Compound & System & Theory & Remark & ⟨d(C–Ge)⟩ over 4 Ge neighbors of the defect C [Å] \\
\hline
zinc-blende SiGe & $\mathrm{v_{Si}}$–$\mathrm{C_{Si}}$ center, an ordered alloy, charge +1, Cs symmetry & PBEsol at r²SCAN's lattice & the cell may be too small; may depend on the cell's size and k-points & 2.087 \\